DFT results

Crystal; Symmetry; System; Method; Remark; E_surf [J/m^2]
CuRhTe2(01-12) surface; P-3m1; -; r²SCAN; -; 0.5
ordered Cd0.5Zn0.5S(102) surface; I-42d; -; r²SCAN+rVV10; -; 0.6
Ca3PbSe4; I4/mmm; (100) surface; r²SCAN+rVV10; -; 0.5
MnCrSe2(11-2) surface; C2/m; -; r²SCAN; -; 0.5
WRe(211) surface; P4/nmm; -; GGA-PBEsol; -; 3.7
MgZn3Be4Te8; P-4; (103) surface; r²SCAN; -; 0.5
K2ZnV2O7(102) surface; P-421m; -; r²SCAN+U; -; 0.4
BiScO4; P2/c; (11-1) surface; r²SCAN; -; 1.2
Sc4SnS8(203) surface; C2/m; -; r²SCAN; -; 0.4
Te3Se3(11-1) surface; Cm; -; r²SCAN+rVV10; -; 0.1
MnNiAs(111) surface; Pnma; -; r²SCAN; -; 1.1
LiNi2P2(101) surface; I4/mmm; NSP calculation; r²SCAN; -; 0.9
GaAl4; R-3m; (10-17) surface; r²SCAN; -; 0.8
FeAlN2(201) surface; P-4m2; -; r²SCAN; may be polar; 2.1
Ba4Pd6Sb17(310) surface; I-43m; -; r²SCAN; perhaps lowered by a distortion; 0.1
ordered Mg0.75Cd0.25Se0.125S0.875(110) surface; I4/mmm; -; r²SCAN; -; 0.4